{"compound": "SrCu3 intermetallic", "space_group": "P-3, no. 147", "method": "r²SCAN", "net magnetization [Bohr magnetons per atom]": 0.00}